BaAl2Sb2O7 [R32], holes by HSE06+SOC → thermopower S with 1e+18 carriers/cm³ at 600 K 694 μV/K, thermopower S with 1e+19 carriers/cm³ at 600 K 496 μV/K, thermopower S with 1e+20 carriers/cm³ at 600 K 301 μV/K, thermopower S with 1e+21 carriers/cm³ at 600 K 130 μV/K
La₃NbO₇ [Pnma], hole-type charge carriers by r²SCAN+SOC → thermopower S with 1e+18 carriers/cm³ at 600 K 724 μV/K, thermopower S with 1e+19 carriers/cm³ at 600 K 526 μV/K, thermopower S with 1e+20 carriers/cm³ at 600 K 328 μV/K, thermopower S with 1e+21 carriers/cm³ at 600 K 137 μV/K
Ba₂AlTaO₆ [Fm3̄m], CB electrons by HSE06+SOC → thermopower S with 1e+18 carriers/cm³ at 600 K -687 μV/K, thermopower S with 1e+19 carriers/cm³ at 600 K -489 μV/K, thermopower S with 1e+20 carriers/cm³ at 600 K -297 μV/K, thermopower S with 1e+21 carriers/cm³ at 600 K -138 μV/K
Cu2BeSnS4 [I-42m], electrons by HSE06+SOC → thermopower S with 1e+18 carriers/cm³ at 600 K -466 μV/K, thermopower S with 1e+19 carriers/cm³ at 600 K -281 μV/K, thermopower S with 1e+20 carriers/cm³ at 600 K -158 μV/K, thermopower S with 1e+21 carriers/cm³ at 600 K -57 μV/K
Cu₂HgSnTeS₃ [Cm], hole-type charge carriers by r²SCAN+SOC (remark: The undoped crystal's own electrons and holes change the coefficient by 10 μV/K or more up to 10¹⁹ per cm³ at 300 K, up to 10²⁰ at 600 K and up to 10²⁰ at 900 K, and the second set's often at heavier doping and lower temperature too. Those values, of which some even have their sign reversed, hang on the gap, and on giving electrons and holes the same relaxation time. r2SCAN usually makes a gap too narrow. HSE06 gives these bands a gap of 0.51 eV) → thermopower S with 1e+18 carriers/cm³ at 600 K -61 μV/K, thermopower S with 1e+19 carriers/cm³ at 600 K -9 μV/K, thermopower S with 1e+20 carriers/cm³ at 600 K 210 μV/K, thermopower S with 1e+21 carriers/cm³ at 600 K 123 μV/K
CdIn₂GeAs₄ [I4̄2m], CB electrons by HSE06+SOC → thermopower S with 1e+18 carriers/cm³ at 600 K -184 μV/K, thermopower S with 1e+19 carriers/cm³ at 600 K -69 μV/K
ScAl₃N₄ [Cm], CB electrons by r²SCAN+SOC → thermopower S with 1e+18 carriers/cm³ at 600 K -541 μV/K, thermopower S with 1e+19 carriers/cm³ at 600 K -353 μV/K, thermopower S with 1e+20 carriers/cm³ at 600 K -217 μV/K, thermopower S with 1e+21 carriers/cm³ at 600 K -126 μV/K
X1-Lu₂SiO₅, hole-type charge carriers by r²SCAN+SOC (remark: The holes are so heavy that they may hop rather than move in bands, which the calculation assumes) → thermopower S with 1e+18 carriers/cm³ at 600 K 784 μV/K, thermopower S with 1e+19 carriers/cm³ at 600 K 586 μV/K, thermopower S with 1e+20 carriers/cm³ at 600 K 387 μV/K, thermopower S with 1e+21 carriers/cm³ at 600 K 188 μV/K
Y2S3 [Pnma], holes by HSE06+SOC → thermopower S with 1e+18 carriers/cm³ at 600 K 587 μV/K, thermopower S with 1e+19 carriers/cm³ at 600 K 390 μV/K, thermopower S with 1e+20 carriers/cm³ at 600 K 209 μV/K, thermopower S with 1e+21 carriers/cm³ at 600 K 65 μV/K
BaLa₂TiN₄ [Cmcm], hole-type charge carriers by r²SCAN+SOC (remark: The undoped crystal's own electrons and holes change the coefficient by 10 μV/K or more up to 10¹⁸ per cm³ at 900 K, and the second set's often at heavier doping and lower temperature too. Those values hang on the gap, and on giving electrons and holes the same relaxation time. r2SCAN usually makes a gap too narrow. HSE06 gives these bands a gap of 1.95 eV) → thermopower S with 1e+18 carriers/cm³ at 600 K 767 μV/K, thermopower S with 1e+19 carriers/cm³ at 600 K 569 μV/K, thermopower S with 1e+20 carriers/cm³ at 600 K 371 μV/K, thermopower S with 1e+21 carriers/cm³ at 600 K 175 μV/K
CdInAsS [R3m], holes by r²SCAN+SOC (remark: The undoped crystal's own electrons and holes change the coefficient by 10 μV/K or more up to 10¹⁸ per cm³ at 600 K and up to 10¹⁹ at 900 K, and the second set's often at heavier doping and lower temperature too. Those values, of which some even have their sign reversed, hang on the gap, and on giving electrons and holes the same relaxation time. r2SCAN usually makes a gap too narrow. HSE06 gives these bands a gap of 0.80 eV) → thermopower S with 1e+18 carriers/cm³ at 600 K 482 μV/K, thermopower S with 1e+19 carriers/cm³ at 600 K 319 μV/K, thermopower S with 1e+20 carriers/cm³ at 600 K 167 μV/K, thermopower S with 1e+21 carriers/cm³ at 600 K 66 μV/K
LaGaO₃ [I4/mcm], CB electrons by r²SCAN+SOC → thermopower S with 1e+18 carriers/cm³ at 600 K -534 μV/K, thermopower S with 1e+19 carriers/cm³ at 600 K -338 μV/K, thermopower S with 1e+20 carriers/cm³ at 600 K -159 μV/K, thermopower S with 1e+21 carriers/cm³ at 600 K -55 μV/K